We ran phonons at Γ and the response to a field (r2SCAN+rVV10) on rhombohedral Sb2TeSe2 (#160) and found that its static permittivity, as AMSET was given it is 127.0 and its polar phonon's effective energy is 20 meV.

We ran phonons at Γ and the response to a field (r2SCAN+rVV10) on orthorhombic TaCu3Te2Se2 (#35) and found that its static permittivity, as AMSET was given it is 8.1 and its polar phonon's effective energy is 24 meV.

When monoclinic ZnCu2SiTe3S (#8) is calculated with phonons at Γ and the response to a field (r2SCAN), the static permittivity, as AMSET was given it is 12.1 and the polar phonon's effective energy is 27 meV.

When orthorhombic GaMg2AgSe4 (#31) (temperature: 600, bands: hse06, carriers: electrons, doping: 19) is calculated with phonons at Γ and the response to a field (r2SCAN), the static permittivity, as AMSET was given it is 7.9 and the polar phonon's effective energy is 33 meV.

We ran phonons at Γ and the response to a field (r2SCAN+rVV10) on tetragonal Al2ZnGeN4 (#121) and found that its static permittivity, as AMSET was given it is 8.8 and its polar phonon's effective energy is 97 meV.

We ran phonons at Γ and the response to a field (r2SCAN) on rhombohedral WY6O12 (#148) and found that its static permittivity, as AMSET was given it is 22.5 and its polar phonon's effective energy is 69 meV.

When tetragonal Al2CuAgS4 (#82) (temperature: 600, bands: hse06, carriers: holes, doping: 19) is calculated with phonons at Γ and the response to a field (r2SCAN), the static permittivity, as AMSET was given it is 7.8 and the polar phonon's effective energy is 49 meV.

We ran phonons at Γ and the response to a field (r2SCAN+rVV10) on Zn2SiSe4 (I-4) (temperature: 600, bands: hse06, carriers: holes, doping: 19) and found that its static permittivity, as AMSET was given it is 9.4 and its polar phonon's effective energy is 29 meV.

When monoclinic ZnCu2SiSe3S (#8) is calculated with phonons at Γ and the response to a field (r2SCAN), the static permittivity, as AMSET was given it is 10.3 and the polar phonon's effective energy is 30 meV.

We ran phonons at Γ and the response to a field (r2SCAN+D4) on rhombohedral Sb2Te3 (#166) and found that its static permittivity, as AMSET was given it is 152.1 and its polar phonon's effective energy is 17 meV.

We ran phonons at Γ and the response to a field (r2SCAN+rVV10) on Sr3B2N4 (Pm-3m) and found that its static permittivity, as AMSET was given it is 13.7 and its polar phonon's effective energy is 43 meV.

We ran phonons at Γ and the response to a field (r2SCAN+rVV10) on chalcopyrite InLiSe2 and found that its static permittivity, as AMSET was given it is 8.2 and its polar phonon's effective energy is 28 meV.